Calculated properties

Within DFT (r2SCAN), hexagonal Co3 Ga1 Ge2 Zr3 (space group P-62m) is found to have a largest atomic moment of 1.52 μB, a magnetisation of 0.00 T, a size of the spin polarisation at Fermi level of 0.00 % and a lead of parallel spins over the best other order of -24 meV per magnetic atom.